First-principles data

r2SCAN predicts that Rb2MnGeS4 in I-42m (on the lattice of Rb2MnSnS4) has a highest zone-centre vibration of the computed cell of 379.8 cm⁻¹ and a largest spin moment on one atom of 4.447 μB.
PET-MAD-S 1.6+D3(BJ) (machine-learned potential) predicts that CdI2-type calcium iodide in P-3m1 has a highest zone-centre vibration of the computed cell of 206.8 cm⁻¹.
HSE06 predicts that CaSe4Sr3 in Cmmm has a highest zone-centre vibration of the computed cell of 199.6 cm⁻¹.
PBEsol predicts that Cl5CsGaK in Imm2 has a highest zone-centre vibration of the computed cell of 344.2 cm⁻¹.